Compound; Symmetry; System; Functional; Remark; Result
Mg5Ga2Sn intermetallic; I4/mcm; -; r²SCAN; -; "electrons per atom (filled shells, Sn 5p) 4.1; band centre from the Fermi level (filled shells, Sn 5p) -2.72 eV"
CaGa2Sb2O7; R32; -; r²SCAN; -; formation energy -1.99 eV/atom
lithium lead thorium bromide (Li2PbThBr8); P-1; -; r2SCAN+rVV10; -; "electrons per atom (filled shells, Br 4p) 5.4; band centre from the valence band top (filled shells, Br 4p) -1.62 eV"
YMg2Zn4; Immm; -; r²SCAN; -; "interband ε2 (3 eV) 11; interband ε2 (5 eV) 4.3"
barium scandium phosphide (BaScP); P4/nmm; -; r2SCAN+rVV10; -; "colour CIELAB (L*) 58; colour CIELAB (a*) -1; colour CIELAB (b*) 2; colour CIELAB (C*) 2"
Au2ZrSn; I4/mmm; -; r²SCAN; -; "electrons per atom (filled shells, Au 5d) 9.6; band centre from the Fermi level (filled shells, Au 5d) -5.11 eV; electrons per atom (filled shells, Zr 4d) 3.2; band centre from the Fermi level (filled shells, Zr 4d) -2.74 eV; electrons per atom (filled shells, Sn 5s) 1.5; band centre from the Fermi level (filled shells, Sn 5s) -7.89 eV"
La4GeBiS2; P2/m; -; r2SCAN+rVV10; -; mean interband ε2 from 800 to 2500 nm 5.9
C11H10BF2IN2; P-1; -; r2SCAN+rVV10; -; "electrons per atom (filled shells, C 2p) 2.8; band centre from the valence band top (filled shells, C 2p) -5.10 eV; electrons per atom (filled shells, H 1s) 0.7; band centre from the valence band top (filled shells, H 1s) -5.83 eV; electrons per atom (filled shells, B 2p) 1.1; band centre from the valence band top (filled shells, B 2p) -6.98 eV"
gallium iridium oxide (GaIrO4); P21/c; -; r²SCAN; -; "elastic constant (C44) 167 GPa; elastic constant (C55) 120 GPa; elastic constant (C66) 158 GPa; elastic constant (C15) 51.7 GPa; elastic constant (C25) -25.2 GPa; elastic constant (C35) 31.7 GPa"
VCr3Al2 intermetallic; P4mm; -; r²SCAN; -; "mean Bader basin volume (V) 12.4 Å³; mean Bader basin volume (Cr) 14.5 Å³; mean Bader basin volume (Al) 13.0 Å³"
Dy4N2Te3; P21/c; -; r2SCAN+rVV10; 4f levels left out; "energy above hull 3 meV/atom; density 7.65 g/cm³; formation energy with spin-orbit coupling -1.842 eV/atom"
strontium iridium palladium antimonide (Sr2IrPd3Sb4); P-4m2; -; r²SCAN; -; density 8.40 g/cm³
sodium copper zirconium sulfide (NaCuZrS3); Cmcm; -; r2SCAN shifted to the HSE06 gap; -; "refractive index at long wavelengths 2.75; electronic permittivity 7.56; refractive index at 589 nm 3.10; birefringence at long wavelengths 0.403; birefringence at 589 nm 0.607; onset of direct absorption at 1 per μm 1.46 eV"
Mg(IO3)2·4H2O; P21/c; -; r2SCAN+rVV10; -; "field gradient Vzz (Mg) -1.25 ×10²¹ V/m²; field gradient's asymmetry (Mg) 0.63; quadrupole coupling size (Mg) 6.02 MHz; highest NQR line (Mg) 1.69 MHz; field gradient Vzz (I) -55.2 ×10²¹ V/m²; field gradient's asymmetry (I) 0.12"
Ba2Zn3As2O2; I4/mmm; -; r²SCAN; -; "bulk over shear modulus 1.60; longitudinal sound speed 4.51 km/s; transverse sound speed 2.63 km/s; mean sound speed 2.92 km/s; Debye temperature 325 K; minimum lattice thermal conductivity 0.76 W/(m K)"
Ca2ZrSe4; Pbam; -; r2SCAN+rVV10; -; "electron density of states mass 1.3 m_e; effective density of conduction states at 300 K 3.6e+19 per cm³; distance to the next conduction band 0.00 eV; hole mass 0.81 m_e; hole density of states mass 0.83 m_e; effective density of valence states at 300 K 1.9e+19 per cm³"
La2Ni2Sn intermetallic; C2/c; -; r²SCAN; -; states at the Fermi level 0.60 per eV per atom
Pd2CuAu intermetallic; R3m; -; r²SCAN; -; "field gradient Vzz (Cu) -1.88 ×10²¹ V/m²; field gradient's asymmetry (Cu) 0.00; quadrupole coupling size (Cu) 10.0 MHz; highest NQR line (Cu) 5.01 MHz"
YMnPt6 intermetallic; P4/mmm; -; r²SCAN; -; "absorption of a small sphere in water (400 to 700 nm) 10 μm²/μm³; absorption of a small sphere in water (700 to 1350 nm) 5.1 μm²/μm³"
SrIrIn6 intermetallic; P4/mmm; -; r²SCAN; -; volume 25.6 Å³/atom
lanthanum manganese copper germanide (La2Mn3CuGe4); P-4m2; -; r²SCAN; -; volume 19.4 Å³/atom
C13H20O4; C2; -; r2SCAN+rVV10; -; "nearest neighbours (C–H) 1.09 Å; nearest neighbours (C–O) 1.21 Å"
NaFe(AsO4)F; C2/c; -; r2SCAN+U shifted to the HSE06 gap; -; "onset of direct absorption at 1 per μm 3.99 eV; computed onset above band gap 0.16 eV; onset of direct absorption at 10 per μm 4.52 eV; direct absorption at 589 nm 0.00 per μm; efficiency of an ideal solar cell 0.5 μm thick by direct absorption 0.0 %"
strontium neptunium telluride (Sr2NpTe4); Pbam; Np-237 Mossbauer data; r2SCAN+rVV10; -; isomer shift against NpAl2 (Np) 5 mm/s
lanthanum nickel silicide (La3Ni2Si4); C2/m; -; r²SCAN; -; "permittivity at 633 nm (ε1) 1.9; permittivity at 633 nm (ε2) 16"
cerium yttrium plutonium sulfide (Ce3Y2PuS6); C2/m; -; HSE; -; computed band gap 0.00 eV
Y4PTe3; I4/mmm; -; r2SCAN+rVV10; -; "width of hyperbolic range 0.09 eV; mean interband ε2 from 800 to 2500 nm 13"
HfNi4Au intermetallic; F-43m; -; r²SCAN; -; "permittivity at 633 nm (ε1) -11; permittivity at 633 nm (ε2) 24"
PdCuGa4 intermetallic; I4/mcm; -; r²SCAN; -; "electrons per atom (filled shells, Pd 4d) 9.2; band centre from the Fermi level (filled shells, Pd 4d) -4.10 eV; electrons per atom (filled shells, Cu 3d) 9.7; band centre from the Fermi level (filled shells, Cu 3d) -3.31 eV; electrons per atom (filled shells, Ga 4s) 1.2; band centre from the Fermi level (filled shells, Ga 4s) -6.01 eV"
strontium lanthanum bismuth oxide (Sr2La4Bi3O2); I4/mmm; -; r2SCAN+rVV10; -; "plasma frequency 2.40 eV; rms Fermi velocity 4.63 ×10⁵ m/s; resistivity times mean free path 44.2 ×10⁻¹⁶ Ω m²; lowest plasma frequency 0.35 eV; highest plasma frequency 2.93 eV; resistivity times mean free path along best axis 29.6 ×10⁻¹⁶ Ω m²"
Mg4Pd2Sn3 intermetallic; C2/m; -; r²SCAN; -; "reflectance (450 nm) 59 %; reflectance (550 nm) 58 %; reflectance (633 nm) 61 %; reflectance (650 nm) 62 %"
Ho3Os4Si13; Pm-3n; -; r²SCAN; -; "absorption of a small sphere in water (400 to 700 nm) 8.9 μm²/μm³; absorption of a small sphere in water (700 to 1350 nm) 4.2 μm²/μm³"